Computed values

Formula & Symmetry & Method & Result \\
\hline
Co$_2$HfSi$_2$ & I4/mmm & r2SCAN meta-GGA & Hf 5d PDOS at E$_F$ (states/eV/Hf atom) 0.59; Co 3d PDOS at E$_F$ (states/eV/Co atom) 0.52; Si 3p PDOS at E$_F$ (states/eV/Si atom) 0.12 \\
PtRh$_6$Fe & P-6m2 & r2SCAN meta-GGA & Fe 3d PDOS at E$_F$ (states/eV/Fe atom) 0.38; Rh 4d PDOS at E$_F$ (states/eV/Rh atom) 1.13; Pt 5d PDOS at E$_F$ (states/eV/Pt atom) 1.04 \\